DFT results

Os on Hf's site in monoclinic HfO2 (P21/c) (charge -3, spin 1/2, about C1 symmetry, nucleus: O with 3 Hf at 2.05 to 2.14 Å, 3.21 Å from the atom with the most spin) was studied in DD-PBE0 on HSE06 geometries (remark: this charge is never the stable one), where its ¹⁷O isotropic hyperfine coupling constant equals -1.84 MHz, its ¹⁷O anisotropic hfi parameter (A∥ − a)/2 equals -0.96 MHz, its ¹⁷O quadrupole coupling constant equals 0.96 MHz and its site spin magnetisation (Voronoi-cell integration) equals 0.005 electrons. Nb on Zr's site next to Si on Zr's site in monoclinic ZrO2 (P21/c) (charge 0, spin 1/2, about C1 symmetry, nucleus: O with 1 Nb at 2.01 Å and 2 Zr at 2.09 to 2.13 Å, 2.01 Å from the atom with the most spin) was studied in DD-PBE0 on HSE06 geometries, where its ¹⁷O isotropic hyperfine coupling constant equals 1.92 MHz, its ¹⁷O anisotropic hfi parameter (A∥ − a)/2 equals -4.54 MHz, its ¹⁷O quadrupole coupling constant equals 2.31 MHz and its site spin magnetisation (Voronoi-cell integration) equals 0.035 electrons. The N_O–Cl_O complex in alpha-Al2O3 (R-3c, No. 167) (charge +1, spin 1/2, about C1 symmetry, nucleus: O with 4 Al at 1.86 to 2.00 Å, 2.64 Å from the atom with the most spin) was studied in r²SCAN on HSE06 geometries (remark: in a test radical the isotropic part was over 25% off the all-electron value), where its ¹⁷O isotropic hyperfine coupling constant equals -17.1 MHz and its ¹⁷O anisotropic hfi parameter (A∥ − a)/2 equals -7.51 MHz. Y_Zr in ordered Hf0.5Zr0.5O2 (Pc, No. 7) (polar orthorhombic phase, Hf and Zr in alternate (001) planes, charge 0, spin 1/2, about C1 symmetry, nucleus: O with 2 Hf at 2.08 to 2.12 Å and 1 Zr at 2.21 Å, 2.71 Å from the atom with the most spin) was studied in PBEsol on HSE06 geometries (remark: a lower, rearranged state exists), where its ¹⁷O isotropic hyperfine coupling constant equals -5.69 MHz, its ¹⁷O anisotropic hfi parameter (A∥ − a)/2 equals -13.1 MHz, its ¹⁷O quadrupole coupling constant equals 0.82 MHz and its site spin magnetisation (Voronoi-cell integration) equals 0.084 electrons.